Simulation summary

Calculations on Pt4Rh (space group I4/m) with SevenNet-l3i5 (machine-learned potential) yield a V/N of 15.4 Å^3/atom.

With SevenNet-l3i5 (machine-learned potential), we obtain for Hg5Mg2Se7 (mercury magnesium selenide) (space group #166) a V/N of 23.6 Å^3/atom.